Simulation summary

r2SCAN ΔSCF on r2SCAN+rVV10 geometries run on amorphous Al2O3 with 7.2 OH groups/nm², C atom (in C12H31N4W; bonded to 3 H and N; 0.6 Å above the adsorbate-free surface's top heavy atom; one of 3 alike) of reacted W(NtBu)2(NMe2)2 (turned into C12H31N4W (with H from the slab, on O)), coverage 0.45 × 10¹⁴ cm⁻² (remark: not checked against measurements; one small patch, and a learned potential made the glass; the surface is metastable, as it has a lower form; other products may be lower) finished: core-level C 1s binding-energy shift (relative to C bonded to 3 H and N in gaseous W(NtBu)2(NMe2)2) = -0.27 eV, initial-state part of the C 1s shift (relative to C bonded to 3 H and N in gaseous W(NtBu)2(NMe2)2) = 0.54 eV, final-state (screening) part of the C 1s shift (relative to C bonded to 3 H and N in gaseous W(NtBu)2(NMe2)2) = -0.81 eV
r2SCAN ΔSCF on r2SCAN+rVV10 geometries run on Mo(110), with half a layer of O in threefold hollows (2×1), C atom (in C4H10AlO; bonded to 3 H and Al) of reacted AlMe2(OiPr) (split into C4H10AlO (on Mo and O) and CH3 (on Mo)), coverage 0.89 per nm² (remark: not checked against measurements; other products may be lower; the hole is probably overscreened in this small cell) finished: C 1s binding energy plus adsorbate-free surface work function, minus the 1s binding energy of C bonded to 3 H and Al in gaseous dimethylaluminium isopropoxide = -0.16 eV, final-state (screening) part of the C 1s shift (relative to C bonded to 3 H and Al in gaseous AlMe2(OiPr), after adding the adsorbate-free surface's work function) = -1.39 eV
r2SCAN ΔSCF on r2SCAN+rVV10 geometries run on NH2/NH-terminated a-Si3N4 (4.3 NH2 nm⁻², 4.3 NH nm⁻²), C atom (in C5HF6O2, which has no bond to the surface; bonded to O and 2 C; one of 2 alike) of reacted hexafluoroacetylacetone (enol) (split into C5HF6O2 (with no bond to the surface) and H (on N)), coverage 0.86 × 10¹⁴ cm⁻² (remark: not checked against measurements; one small patch, and a learned potential made the glass; the surface is metastable, as it has a lower form; other products may be lower; less sure, as electrons probably drifted into a level that the hole pulls down) finished: chemical shift in C 1s binding energy against C bonded to O and 2 C in gaseous 1,1,1,5,5,5-hexafluoro-2,4-pentanedione (bonds of 1.23, 1.43 and 1.54 Å to heavy atoms) = -3.28 eV, final-state (screening) part of the C 1s shift (relative to C bonded to O and 2 C in gaseous Hhfac, 1.23, 1.43 and 1.54 Å from its heavy neighbours) = -1.15 eV
PBEsol ΔSCF on r2SCAN+rVV10 geometries run on clean (100)-oriented MgO surface, C atom (bonded to 3 H and O) of intact adsorbed MeOH, coverage 0.71 × 10¹⁴ cm⁻² (remark: not checked against measurements) finished: shift in carbon 1s binding energy from that of C bonded to 3 H and O in methanol vapor = -1.19 eV
PBEsol ΔSCF on r2SCAN+rVV10 geometries run on bare NiSi(010), in the setting Pnma, whose b is the shortest axis, C atom (in C4H10AlO; bonded to H, O and 2 C) of reacted AlMe2(OiPr) (split into C4H10AlO (on Ni and Si) and CH3 (on Si)), coverage 0.44 per nm² (remark: not checked against measurements; the thin slab distorts; the surface is metastable, as it has a lower form; other products may be lower) finished: core-level C 1s binding-energy shift (relative to C bonded to H, O and 2 C in gaseous AlMe2(OiPr), after adding the adsorbate-free surface's work function) = -0.42 eV
RPBE ΔSCF on r2SCAN+rVV10 geometries run on adsorbate-free Ir (111) facet, C atom (in C10H8Ru; bonded to H, 2 C and Ru; C-C 1.42 to 1.43 Å, C-Ru 2.18 Å; one of 4 alike) of reacted RuCp2 (split into C10H8Ru (on Ir) and 2 × H (on Ir)), coverage 0.98 × 10¹⁴ cm⁻² (remark: not checked against measurements; other products may be lower; a charge-transfer final state, so the main line may lie higher) finished: C 1s CLS (reference: C bonded to H, 2 C and Ru in RuCp2 gas, adsorbate-free surface WF added) = 0.45 eV
RPBE ΔSCF on r2SCAN+rVV10 geometries run on clean (110)-oriented RuAl surface, C atom (in C12H13Ru; bonded to H and 2 C, and to Ru of the surface; one of 2 alike) of reacted (benzene)(1,3-cyclohexadiene)ruthenium (split into C12H13Ru (on Al and Ru) and H (on Ru)), coverage 1.00 × 10¹⁴ cm⁻² (remark: not checked against measurements; other products may be lower) finished: core-level C 1s binding-energy shift (relative to C bonded to H, 2 C and Ru in gaseous Ru(C6H6)(chd), 1.42, 1.42 and 2.21 Å from its heavy neighbours, after adding the adsorbate-free surface's work function) = -1.45 eV
r2SCAN ΔSCF on r2SCAN+rVV10 geometries run on dried amorphous SiO2, with strained, exposed Si and 1.4 free OH per nm², C atom (bonded to 2 H and 2 C; one of 2 alike) of intact adsorbed trimethyl(pyrrolidino)silane, coverage 0.69 per nm² (remark: not checked against measurements; one small patch, and a learned potential made the glass; the surface is metastable, as it has a lower form) finished: core-level C 1s binding-energy shift (relative to C bonded to 2 H and 2 C in gaseous SiMe3(NC4H8)) = 0.32 eV, initial-state part of the C 1s shift (relative to C bonded to 2 H and 2 C in gaseous SiMe3(NC4H8)) = 1.06 eV, final-state (screening) part of the C 1s shift (relative to C bonded to 2 H and 2 C in gaseous SiMe3(NC4H8)) = -0.74 eV
r2SCAN ΔSCF on r2SCAN+rVV10 geometries run on hydroxylated monoclinic HfO2 (-111) facet with 2.3 terminal OH and 2.3 μ-OH groups per nm², C atom (bonded to H, 2 C and Hf; one of 8 alike) of intact adsorbed Hf(MeCp)2Me(OMe), coverage 0.76 × 10¹⁴ cm⁻² (remark: not checked against measurements) finished: core-level C 1s binding-energy shift (relative to C bonded to H, 2 C and Hf in gaseous Hf(MeCp)2Me(OMe), 1.41, 1.42 and 2.53 Å from its heavy neighbours) = -0.25 eV, initial-state part of the C 1s shift (relative to C bonded to H, 2 C and Hf in gaseous Hf(MeCp)2Me(OMe), 1.41, 1.42 and 2.53 Å from its heavy neighbours) = 0.57 eV, final-state (screening) part of the C 1s shift (relative to C bonded to H, 2 C and Hf in gaseous Hf(MeCp)2Me(OMe), 1.41, 1.42 and 2.53 Å from its heavy neighbours) = -0.82 eV
RPBE ΔSCF on r2SCAN+rVV10 geometries run on TiN(111), with a full layer of O in the places of the next N, and H on one O in three, C atom (bonded to 3 C) of intact adsorbed benzaldehyde, coverage 1.08 per nm² (remark: not checked against measurements; an idealized termination; a bond of the surface opens) finished: core-level C 1s binding-energy shift (relative to C bonded to 3 C in gaseous benzaldehyde, after adding the adsorbate-free surface's work function) = -2.62 eV
HSE06 ΔSCF on r2SCAN geometries run on C (Fd-3m), Mg on C's site next to interstitial C, charge -2, atom: C with 4 C at 1.33 to 1.52 Å, part of the defect (remark: such values missed their lab check) finished: C 1s binding energy shift with respect to the pristine bulk = -2.79 eV
r2SCAN ΔSCF on r2SCAN+rVV10 geometries run on Ru(0001) slab with an ordered (2×2) overlayer of O adatoms in threefold hcp positions (¼ monolayer), C atom (bonded to 3 H and C) of intact adsorbed BuNH2, coverage 0.99 × 10¹⁴ cm⁻² (remark: not checked against measurements; the hole is probably overscreened in this small cell) finished: core-level C 1s binding-energy shift (relative to C bonded to 3 H and C in gaseous BuNH2, after adding the adsorbate-free surface's work function) = -0.70 eV, final-state (screening) part of the C 1s shift (relative to C bonded to 3 H and C in gaseous BuNH2, after adding the adsorbate-free surface's work function) = -1.55 eV
PBEsol ΔSCF on r2SCAN+rVV10 geometries run on clean Si(100)-p(2×2) with buckled dimers, C atom (in C6H7; bonded to H and 2 C; one of 4 alike) of reacted Pt(MeCp)Me3 (split into C8H13Pt (on Si) and CH3 (on Si)), coverage 0.85 × 10¹⁴ cm⁻² (remark: not checked against measurements; other products may be lower; less sure, as electrons probably drifted into a level that the hole pulls down) finished: core-level C 1s binding-energy shift (relative to C bonded to H, 2 C and Pt in gaseous Pt(MeCp)Me3, 1.43, 1.43 and 2.33 Å from its heavy neighbours) = -0.75 eV
PBEsol ΔSCF on HSE06 geometries run on SiO2 on polar 4H-SiC surfaces, C atom (bonded to 1 H at 1.08 Å and 3 Si at 1.86 to 1.87 Å; bonded to the added H; 0.8 Å into the 4H-SiC from the interface at the C face (000-1) of 4H-SiC) at interstitial H (charge 0; spin moment 1 μB; 0.3 Å into the amorphous SiO2 from the interface at the C face (000-1) of 4H-SiC) in a stack (remark: atoms' shifts narrowly missed their lab check; one small model of the interface; the mean of any spin-split line) finished: ΔEB(C 1s) relative to the mean EB inside the 4H-SiC without the defect = 0.00 eV
PBEsol ΔSCF on r2SCAN+rVV10 geometries run on adsorbate-free W (110) facet, C atom (bonded to 2 H and 2 C) of intact adsorbed EtCOOH, coverage 0.88 × 10¹⁴ cm⁻² (remark: not checked against measurements) finished: core-level C 1s binding-energy shift (relative to C bonded to 2 H and 2 C in gaseous EtCOOH, after adding the adsorbate-free surface's work function) = -1.51 eV
r2SCAN ΔSCF on r2SCAN+rVV10 geometries run on bare Cu(111), C atom (bonded to 3 H and C) of intact adsorbed Si(nPr)(OMe)3, coverage 0.67 per nm² (remark: not checked against measurements; the hole is probably overscreened in this small cell) finished: core-level C 1s binding-energy shift (relative to C bonded to 3 H and C in gaseous Si(nPr)(OMe)3, after adding the adsorbate-free surface's work function) = -0.52 eV, final-state (screening) part of the C 1s shift (relative to C bonded to 3 H and C in gaseous Si(nPr)(OMe)3, after adding the adsorbate-free surface's work function) = -1.46 eV
HSE06 ΔSCF on r2SCAN+rVV10 geometries run on clean amorphous InGaZnO4 surface, C atom (in CH3; bonded to 3 H, and to In of the surface) of reacted (3-dimethylaminopropyl)dimethylindium (split into C6H15InN (on O) and CH3 (on In)), coverage 0.86 × 10¹⁴ cm⁻² (remark: not checked against measurements; one small patch, and a learned potential made the glass; other products may be lower) finished: core-level C 1s binding-energy shift (relative to C bonded to 3 H and In in gaseous InMe2(dmp)) = 0.84 eV
HSE06 ΔSCF on r2SCAN+rVV10 geometries run on clean (-111) face of ZrO2 in the monoclinic phase, C atom (in C2H6N; bonded to 3 H and N; 1.5 Å above the adsorbate-free surface's top heavy atom) of the adsorbed product of the step SiMe3(NMe2) → SiMe3* + NMe2*, coverage 0.75 × 10¹⁴ cm⁻² (remark: not checked against measurements; the product may have lower forms) finished: EB(C 1s) − EB(C 1s of C bonded to 3 H and one N in SiMe3(NMe2) gas) = -1.20 eV
RPBE ΔSCF on r2SCAN+rVV10 geometries run on clean (110)-oriented NiAl surface, C atom (bonded to 3 H and Zn; one of 2 alike) of intact adsorbed ZnMe2, coverage 1.08 × 10¹⁴ cm⁻² (remark: not checked against measurements; at best metastable, as a reacted form is lower) finished: core-level C 1s binding-energy shift (relative to C bonded to 3 H and Zn in gaseous ZnMe2, after adding the adsorbate-free surface's work function) = -2.05 eV
r2SCAN ΔSCF on r2SCAN+rVV10 geometries run on Si0.5Ge0.5(100)-(2×1), with one H on each dimer atom, C atom (in C4F6; bonded to 2 C and F; one of 2 alike) of reacted hexafluorobutadiene (inserted into a surface Ge-Si bond), coverage 0.82 per nm² (remark: not checked against measurements; one random arrangement of the alloy; other products may be lower; less sure, as electrons probably drifted into a level that the hole pulls down) finished: core-level C 1s binding-energy shift (relative to C bonded to 2 C and F in gaseous C4F6) = -2.31 eV, final-state (screening) part of the C 1s shift (relative to C bonded to 2 C and F in gaseous C4F6) = -2.05 eV
PBEsol ΔSCF on r2SCAN+rVV10 geometries run on adsorbate-free hexagonal La2O3(0001), C atom (in C6H18HfN3; bonded to 3 H and N; one of 6 alike) of the adsorbed product of the step Hf(NMe2)4 → Hf(NMe2)3* + NMe2*, coverage 0.83 × 10¹⁴ cm⁻² (remark: not checked against measurements; the product may have lower forms; a little less sure, as it converged slowly) finished: C 1s ΔBE (ref.: C bound to 3 H and 1 N in gaseous Hf[N(CH3)2]4) = -1.38 eV